Calculated properties

## ZnN3 in P21/c, no. 14
r²SCAN+D3(BJ) results
volume per atom: 13.4 A^3/atom

## Ga3AlAs3Sb in R3m, +2.4% biaxial strain in the (0001) plane
r²SCAN results
volume per atom: 25.2 A^3/atom

## SnZrTiS6 in R3, no. 146
rev-vdW-DF2 results
volume per atom: 21.6 A^3/atom

## SnCdCu2SeS3 in P1, no. 1
r²SCAN results
volume per atom: 22.0 A^3/atom